Crystal	Symmetry	Case	Functional	Remark	Result
AlI3 adsorbed on Al/Sc-terminated Al3Sc(111) precovered with 16.4 Al per nm²	-	1.16 nm² cell	optB88-vdW//rev-vdW-DF2	the same calculation in rev-vdW-DF2 missed its lab check on clean surfaces; the surface itself rearranges; the layer rearranges into a lower form than its reference; an adsorbed state may be short-lived	adsorbate binding energy (negative = attractive) -2.37 eV; change in E_ads with respect to the pristine surface (positive = less strongly bound) 0.17 eV
complex of SiHI2 with NH3 produced in the gas-phase abstraction reaction between SiH2I2 and NH2	-	total electron spin 1/2	ωB97X-D3(BJ)	-	entropy change from the isolated reactants at 298 K and 1 bar -117.4 J/(mol K); length of the additional Si-N bond between the two reactants 2.46 Å; Mayer bond order (MBO) of the additional Si–N bond linking the reactants 0.25; Hirshfeld partial charge summed over the first reactant's atoms -0.07 e; summed atomic spin populations Σρ_spin of the reactant 1 fragment 0.91
glassy InGaZnO4	-	reaction Zn-O + HCl → Zn-Cl + H-O of one molecule with one Zn-O bond, averaged over 3 representative bonds	r2SCAN+rVV10	this method missed its lab check on reaction energies; a learned potential made the glass; the search is unsure in glasses with a metal; many such bonds gave no path; at some sites the attacked bond doesn't fully break; at some sites it includes a lasting rearrangement of the glass	reaction energy ΔE referenced to the isolated molecule and the bare glass, negative if favorable 0.64 eV
amorphous In-Ga oxide (In:Ga = 1:2)	-	Ga atom (bonded to 5 O; 3.68 Å from the defect) at an O vacancy holding one H (charge +1; as H on metal; the missing O was bonded to 1 In and 2 Ga; nearest metals Ga at 1.9 Å, In at 2.3 Å, Ga at 2.5 Å, Ga at 2.8 Å and Ga at 3.5 Å)	LAK on r2SCAN geometries	such values missed their lab check; a learned potential made the glass; the sign means little, as η is near 1	C_Q (e²qQ/h) of ⁷¹Ga -22.9 MHz
rutile SnO2	-	complex of Sb replacing Sn and Zn replacing Sn, lowest-energy structure taken separately for each charge	HSE06 hybrid DFT	the supercell may bias an open shell's anisotropy; not checked against measurements	lowest principal value of the force dipole tensor at defect charge q = +1, Fermi level at the top of the valence band (positive when it dilates the crystal) -0.9 eV; middle eigenvalue of the elastic dipole tensor, charge state +1, EF at the valence band maximum (positive for lattice expansion) -0.2 eV; P1 in the +1 charge state for EF = Ev (elastic dipole principal values ordered P1 ≥ P2 ≥ P3, positive for dilatation of the crystal) 0.1 eV
cluster of 5 Zn atoms on a 4H-SiC(0001) surface whose top-layer Si atoms are each terminated by a single H	-	most stable structure that is 3D or stands on the surface	r2SCAN+rVV10	-	shortest Zn-Zn distance in the cluster 2.55 Å; shortest bond length to surface H 2.88 Å; Bader net charge on the supported cluster (positive = electron-deficient) 0.07 e; Hirshfeld-partitioned net spin moment on the supported cluster 0.0 Bohr magnetons; E_adh (vs. isolated cluster at its as-adsorbed geometry, positive if bound) 0.46 eV
TaC	Fm-3m	Rh solute, chemical-potential range limited by precipitation of the pure elements or by vacancies forming spontaneously, without other compounds as competing phases	PBEsol on r2SCAN geometries	not checked against measurements	equilibrium activation energy for diffusion by the interstitial mechanism, relative to its most stable site (Ta-rich limit) 7.13 eV; equilibrium activation energy for diffusion by the interstitial mechanism, relative to its most stable site (C-rich limit) 7.56 eV
Cu substituting for Co at the coincidence interface of Si-terminated CoSi2(111) with Ru(0001)	-	areal solute density 1/0.86 nm⁻², commensurate 7:13 surface cells, θ = 5.2°, ε(Ru) = 2%, 2%	RPBE	the same calculation in r2SCAN missed its lab check; an idealized interface, with no sites tried inside the Ru; the conductor would break within itself first	free-surface minus interface segregation energy per solute atom (Rice-Wang, negative = embrittling), with the solute on the Ru fracture surface 0.96 eV
hydroxyl-terminated monoclinic ZrO2 (-111) (terminal OH: 2.3 nm⁻², bridging OH: 2.3 nm⁻², H2O: 2.3 nm⁻²)	-	In atom (in C2H6In; bonded to 2 C, and to 2 O of the surface) of the adsorbed product of the step O-H* + InMe3 → O-InMe2* + CH4, adsorbate coverage of 0.75 per nm²	HSE06 ΔSCF on r2SCAN+rVV10 geometries	its lab check passed, but had no case like this; its calibration, in a metal, may not carry over; the product may have lower forms	binding energy Eb of the indium 3d5/2 level with respect to the vacuum level of the surface without adsorbates (calibrated to one measured line) 449.47 eV
α-cristobalite SiO2(101) surface with 4.9 single silanol groups/nm²	-	reaction O-Al(iBu)2* + H2O → O-Al(iBu)(OH)* + isobutane (co-reactant's ligand exchange; following O-H* + Al(iBu)3 → O-Al(iBu)2* + isobutane; the grafted Al is bonded to one O and one OH of the surface), computational cell spanning 1.63 nm^2	r2SCAN+rVV10	charges from the smooth valence density	Bader charge on the reacting Al atom in the transition state 2.38 e; Bader charge on the reacting C atom in the transition state -0.63 e
Mo_Mg-doped MgZnO2 (Pmc2_1, 3.12% of Mg sites, 6.6×10^20 cm^-3)	-	ordered alloy, periodic array of neutral dopants, at the undoped r2SCAN lattice, site symmetry 1, no spin-orbit coupling	LAK on r2SCAN geometries	not checked against measurements; another form is close in energy, and other methods may prefer it	Mo contribution to the conduction band minimum 12 %; conduction band edge spin splitting (minority minus majority) -0.044 eV
isolated Ge adatom on Cu(111)	-	-	transition-state theory on PBEsol with r2SCAN+rVV10's prefactor	the same calculation in r2SCAN+rVV10 missed its lab check on barriers; only a scale, as the barrier is under 3 kT	hopping rate per path in the easiest direction at 25 °C 1.4e+11 s⁻¹; hopping rate per path in the easiest direction at 100 °C 2.3e+11 s⁻¹; hopping rate per path in the easiest direction at 250 °C 4.2e+11 s⁻¹; hopping rate per path in the easiest direction at 400 °C 5.9e+11 s⁻¹
added K atom in a-ZnSnO3	-	Fermi level in the centre of the gap	r2SCAN meta-GGA	not checked against measurements; a learned potential made the glass	energetically favoured charge state 1 e
a-Al2O3 on a-InGaZn4O7	-	O vacancy with added F (charge +1; 0.3 Å into the amorphous Al2O3 from the interface; nearest its centre are F at 0.0 Å, Al at 1.8 Å and Zn at 2.1 Å) in a stack	PBEsol on HSE06 geometries	atoms' shifts narrowly missed their lab check; one small model of the interface	defect-induced chemical shift of the oxygen 1s binding energy (initial state, one atom, lower-valued of 2 environments at 2.9 Å from the defect centre) 0.15 eV; defect-induced O 1s core-level binding energy shift (initial-state approximation, single atom at 2.9 Å from the defect centre, higher-valued of 2 groups there) 0.28 eV; change in initial-state Ga 2p binding energy caused by the defect at one atom 2.9 Å from its centre 0.46 eV; defect-induced chemical shift of the oxygen 1s binding energy (initial state, one atom, lower-valued of 2 environments at 3.0 Å from the defect centre) 0.37 eV; defect-induced O 1s core-level binding energy shift (initial-state approximation, single atom at 3.0 Å from the defect centre, higher-valued of 2 groups there) 0.72 eV; defect-induced O 1s XPS binding energy shift in the initial-state approximation, averaged over 2 atoms located 3.3 Å from the center of the defect 0.23 eV
initially clean Mo(110) with 7.2 H atoms added per nm²	-	recoil ejection of Mo from the surface, θ = 0° kick along the outward normal to Mo, 8.211 eV, anchored by 10 Mo-Mo and 2 Mo-H bonds, 1.11 Å below the highest atom, 0.84 nm² cell, 0 K, single trajectory	r2SCAN molecular dynamics	-	Mo rise (t = 13.99 fs) 0.55 Å; Mo rise (t = 27.19 fs) 1.03 Å; Mo rise (t = 42.59 fs) 1.54 Å; Mo rise (t = 60.19 fs) 2.05 Å; Mo rise (t = 79.99 fs) 2.53 Å; Mo rise (t = 106.39 fs) 3.04 Å
adsorbate-free Re(0001) surface	-	ordered monolayer of the phosphonic acid C8H19O3P (R-PO(OH)2 → RPO3H* + ½ H2, R = octyl), coverage 3.81 molecules nm⁻², 1 per surface cell	BEEF-vdW on rev-vdW-DF2 geometries	this kind of calculation missed its lab check; such changes were mostly too negative	ΔΦ -2.30 eV